At the DFT (r2SCAN) level, Zn_Hf near the a-HfO2/a-In3GaZn2O8 interface (6-coordinated site (all O) in amorphous In3GaZn2O8, 0.1 Å away from interface 1) (remark: one site in one model; a metastable level in HSE06; the glass itself may hold the carrier; the same calculation in HSE06 missed its lab check) shows a transition level above valence band of amorphous In3GaZn2O8 (-1/-2) of 0.31 eV.

At the TASK level, C on O's site near the interface of amorphous Al2O3 on amorphous In3GaZn2O8 (0.3 Å into the amorphous Al2O3 from interface 1) (remark: one site in one model; a metastable level in HSE06; the same calculation in HSE06 missed its lab check) shows a transition level above valence band of amorphous In3GaZn2O8 (-1/-2) of 0.70 eV.